Simulation summary

Q: What does EAM (force field) give for ZrAuPb2 (P4/nmm) (remark: doubtful: it relaxed to a cell whose proportions differ from the given one's by over 8%)?
A: The lowest optical phonon at the zone centre (negative if imaginary) is 37.69 cm⁻¹.

Task: estimate the MACE-MPA-0 (machine-learned potential) result for NdAuCd (No. 194).
Answer: lowest optical phonon at the zone centre (negative if imaginary) 32.53 cm⁻¹

Task: estimate the SevenNet-l3i5 (machine-learned potential) result for Cd4AlVO8 (P2/m).
Answer: lowest optical phonon at the zone centre (negative if imaginary) -195.3 cm⁻¹

Q: What does MACE-MPA-0 (machine-learned potential) give for ordered Sc0.6Ga0.4N (No. 12)?
A: The lowest optical phonon at the zone centre (negative if imaginary) is 88.32 cm⁻¹.

Q: What does MACE-MPA-0 (machine-learned potential) give for Ag3Au3Sn2 (P-6m2)?
A: The lowest optical phonon at the zone centre (negative if imaginary) is 28.59 cm⁻¹.

Task: estimate the PET-MAD-S 1.6 (machine-learned potential) result for ZrGeSi4N8 (No. 160).
Answer: lowest optical phonon at the zone centre (negative if imaginary) 113.9 cm⁻¹

Q: What does SevenNet-0 (machine-learned potential) give for InScSi2O7 (No. 5)?
A: The lowest optical phonon at the zone centre (negative if imaginary) is 119.3 cm⁻¹.

Q: What does PBE give for MgFeF4 (No. 65)?
A: The lowest optical phonon at the zone centre (negative if imaginary) is 48.11 cm⁻¹.

Q: What does PET-OMat-S (machine-learned potential) give for MgCu2TiO4 (No. 187)?
A: The lowest optical phonon at the zone centre (negative if imaginary) is 54.24 cm⁻¹.

Task: estimate the SevenNet-0 (machine-learned potential) result for TiAgAl2 (No. 123) (1.5 GPa).
Answer: lowest optical phonon at the zone centre (negative if imaginary) 94.29 cm⁻¹

Task: estimate the SevenNet-0 (machine-learned potential) result for In2GeSnO7 (No. 8).
Answer: lowest optical phonon at the zone centre (negative if imaginary) 71.88 cm⁻¹

Task: estimate the MACE-MPA-0 (machine-learned potential) result for Hf3Nb3Si2 (R32).
Answer: lowest optical phonon at the zone centre (negative if imaginary) 79.13 cm⁻¹

Task: estimate the MACE-MPA-0 (machine-learned potential) result for Y2TeO6 (No. 148).
Answer: lowest optical phonon at the zone centre (negative if imaginary) 120.3 cm⁻¹

Task: estimate the PBEsol result for InCu3O2 (No. 166) (under biaxial strain of +1.2% in the (0001) plane).
Answer: lowest optical phonon at the zone centre (negative if imaginary) 73.72 cm⁻¹

Q: What does PET-OMat-S (machine-learned potential) give for MnZr2Al (No. 225)?
A: The lowest optical phonon at the zone centre (negative if imaginary) is 84.44 cm⁻¹.

Q: What does MACE-MPA-0 (machine-learned potential) give for GeCO4 (F-43m)?
A: The lowest optical phonon at the zone centre (negative if imaginary) is -258.9 cm⁻¹.

Task: estimate the GFN1-xTB (tight binding) result for PbTe (No. 194) ((0001) biaxial strain, ε∥ = -4.5%, ε⊥ = 0).
Answer: lowest optical phonon at the zone centre (negative if imaginary) 76.32 cm⁻¹

Task: estimate the SevenNet-0 (machine-learned potential) result for In6GaN7 (No. 160).
Answer: lowest optical phonon at the zone centre (negative if imaginary) 39.65 cm⁻¹

Task: estimate the EAM (force field) result for TaWCo (No. 156).
Answer: lowest optical phonon at the zone centre (negative if imaginary) 41.57 cm⁻¹

Task: estimate the revPBE result for RuIr (No. 123).
Answer: lowest optical phonon at the zone centre (negative if imaginary) 148.0 cm⁻¹

Q: What does PBEsol give for ordered In0.5Al0.5P (No. 115) ((001) biaxial strain, ε∥ = +2%, ε⊥ = 0)?
A: The lowest optical phonon at the zone centre (negative if imaginary) is 61.77 cm⁻¹.

Task: estimate the PBE result for InGaAsSb (Pmm2).
Answer: lowest optical phonon at the zone centre (negative if imaginary) 49.57 cm⁻¹

Q: What does r2SCAN give for Al2Cu (No. 164) (under biaxial strain of +1% in the (0001) plane)?
A: The lowest optical phonon at the zone centre (negative if imaginary) is 161.9 cm⁻¹.

Task: estimate the MACE-MPA-0 (machine-learned potential) result for ordered Mg0.25Hg0.25Zn0.5Te (No. 115).
Answer: lowest optical phonon at the zone centre (negative if imaginary) 30.45 cm⁻¹